chalcopyrite zinc germanium arsenide (space group No. 122), (110)-oriented surface, 7.9-Å-thick slab by DFT (LDA) => ionization potential 5.1 eV
monoclinic ordered In0.5Ga0.5As (space group No. 8), (010)-oriented surface, 6.2-Å-thick slab by r2SCAN+D3(BJ) => ionization potential 5.2 eV
trigonal BAlN2 (space group No. 156), (11-20)-oriented surface, 7.1-Å-thick slab by PBE+D4 => ionization potential 5.0 eV
LaCl3, (0001) film, about 9 Å thick by rev-vdW-DF2 => ionization potential 7.3 eV
24H-CdI2 (space group P3m1), sheet, 1 layer by optB88-vdW => ionization potential 6.5 eV
rhombohedral ordered ZnS0.4Te0.6 (space group No. 160), (11-20)-oriented surface, 8.2-Å-thick slab by DFT-PBEsol => ionization potential 5.4 eV
orthorhombic ordered Sn0.5Si0.5O2 (space group No. 20), (110)-oriented surface, 5.1-Å-thick slab by HSE06@PBE => ionization potential 9.6 eV
wurtzite aluminum nitride, (10-10)-oriented surface, 10.8-Å-thick slab by SCAN => ionization potential 5.9 eV; vs lab value: AlN (P63mc): ionisation energy 9.5 eV (air-exposed epitaxial film, unchanged after sputter and anneal, synchrotron ARUPS)